DFT results

r2SCAN+rVV10 run on U2NaBr6 [P-3, no. 147] finished: mean atomic volume = 28.0 Å³/atom